compound	case	functional	remark	result
clean Ru(0001) surface	reaction CCTBA → C12H9Co2O6* + H* (by C-H scission; CCTBA = dicobalt hexacarbonyl tert-butylacetylene) at a full inhibitor layer of butanethiol (bound by BuSH → C4H9S* + ½ H2; 5.7 per nm²), A = 1.57 nm², P = 10 Pa	transition-state theory on optB88-vdW//r2SCAN+rVV10	not checked against measurements; a surface atom is drawn up, over an unknown barrier; from a constrained structure, not a true saddle; the final products' energy is unknown; with estimated vibrations	log10 of the net rate per site in s⁻¹, ignoring competing reactions (150 °C) -68.4; log10 of the net rate per site in s⁻¹, ignoring competing reactions (250 °C) -56.5; log10 of the net rate per site in s⁻¹, ignoring competing reactions (350 °C) -48.3
amorphous HfO2 with 6.7 OH per nm²	reaction Hf(NMe2)4 → HfC8H24N4(H)* (in which the surface's O-H bond parts, with what it took from the surface in brackets; Hf(NMe2)4 = tetrakis(dimethylamido)hafnium) at a full inhibitor layer of phenylphosphonic acid (bound by PhPO3H2 + OH* → PC6H5O3* + H* + H2O; 3.3 per nm²), 1.19 nm² cell, gas at 10 Pa	transition-state theory on HSE06-D3(BJ)//r2SCAN+rVV10	not checked against measurements; one patch of a glass that a learned potential made; the product can fall back, so it assumes a further step that takes 1 s; with estimated vibrations	log10 of the net rate per site in s⁻¹, ignoring competing reactions (150 °C) -17.8; log10 of the net rate per site in s⁻¹, ignoring competing reactions (250 °C) -18.4; log10 of the net rate per site in s⁻¹, ignoring competing reactions (350 °C) -18.8
TiN (100), bare	reaction Y(MeCp)3 → C18H20Y* + H* (by C-H scission, on the surface's metal atoms; Y(MeCp)3 = tris(methylcyclopentadienyl)yttrium) at a full inhibitor layer of butanethiol (bound by BuSH → C4H9S* + ½ H2; 5.6 per nm²), A = 1.78 nm², P = 10 Pa	transition-state theory on rev-vdW-DF2//r2SCAN+rVV10	not checked against measurements; from a constrained structure, not a true saddle; its electronic state is in doubt; the final products' energy is unknown; the inhibitors move aside, over an unknown barrier; the reference layer relaxed to a lower form; with estimated vibrations	log10 of the net rate per site in s⁻¹, ignoring competing reactions (150 °C) -61.1; log10 of the net rate per site in s⁻¹, ignoring competing reactions (250 °C) -49.7; log10 of the net rate per site in s⁻¹, ignoring competing reactions (350 °C) -41.8
bare W(110)	reaction C4H7O* + H2O → C4H8O + OH* at a full inhibitor layer of butanoic acid (bound by nPrCOOH → C4H7O* + O* + ½ H2; 4.0 per nm²), 1.48 nm² cell, gas at 10 Pa	transition-state theory on r2SCAN+rVV10	this method missed its lab check on layers' densities and losses; the loss may only thin the layer	log10 of the net rate per site in s⁻¹, ignoring competing reactions (150 °C) -4.8; log10 of the net rate per site in s⁻¹, ignoring competing reactions (250 °C) -2.0; log10 of the net rate per site in s⁻¹, ignoring competing reactions (350 °C) -0.8; log10 of the net rate per site in s⁻¹, ignoring competing reactions (450 °C) 0.1
methylated amorphous SiO2 (a model of SiOCH), with 2.8 Si-CH3 and 1.4 OH per nm², carrying the product of O-H* + Mo(PhEt)2 → O-Mo(PhEt)(PhEt·H)*	reaction Mo(PhEt)(PhEt·H)* + H2 → Mo(PhEt·H)(H2)* + PhEt (with the co-reactant's H-H bond parted), A = 1.45 nm², P = 10 Pa	transition-state theory on optB88-vdW//r2SCAN+rVV10	not checked against measurements; a lower path may exist; an approximate top, which may be no true saddle; its electronic state is in doubt; one patch of a glass that a learned potential made; the precursor's own reaction is doubtful; the slab may have a lower form; with estimated vibrations	log10 of the net rate per site in s⁻¹, ignoring competing reactions (150 °C) -11.4; log10 of the net rate per site in s⁻¹, ignoring competing reactions (250 °C) -8.7; log10 of the net rate per site in s⁻¹, ignoring competing reactions (350 °C) -6.8; log10 of the net rate per site in s⁻¹, ignoring competing reactions (450 °C) -5.5
clean Cu(111) surface	reaction Ru(tmm)(CO)3 → Ru(tmm)(CO)2* + CO* (Ru(tmm)(CO)3 = tricarbonyl(trimethylenemethane)ruthenium) at a full inhibitor layer of butanoic acid (bound by nPrCOOH → C4H7O2* + ½ H2; 6.1 per nm²), A = 1.48 nm², P = 10 Pa	transition-state theory on rev-vdW-DF2//r2SCAN+rVV10	not checked against measurements; a higher saddle may lie on the way; a product has no bond to the surface, and might desorb; a surface atom is drawn up, over an unknown barrier; an unconfirmed saddle; the inhibitors move aside, over an unknown barrier; the product can fall back, so it assumes a further step that takes 1 s; with estimated vibrations	log10 of the net rate per site in s⁻¹, ignoring competing reactions (150 °C) -41.1; log10 of the net rate per site in s⁻¹, ignoring competing reactions (250 °C) -35.8; log10 of the net rate per site in s⁻¹, ignoring competing reactions (350 °C) -32.1
clean Mo(110) surface	reaction [C4H12O3Si]* + Mo(CO)6 → [C4H12O3Si]Mo(CO)5* + CO at a full inhibitor layer of butyltrihydroxysilane (bound by Si(nBu)(OH)3 → SiC4H11O3* + ½ H2; 5.2 per nm²), less one molecule per cell,, A = 1.54 nm², P = 10 Pa	transition-state theory on rev-vdW-DF2//r2SCAN+rVV10	not checked against measurements; from a constrained structure, not a true saddle; the final products' energy is unknown; the reference layer relaxed to a lower form; with estimated vibrations	log10 of the net rate per site in s⁻¹, ignoring competing reactions (150 °C) -57.1; log10 of the net rate per site in s⁻¹, ignoring competing reactions (250 °C) -46.8; log10 of the net rate per site in s⁻¹, ignoring competing reactions (350 °C) -39.9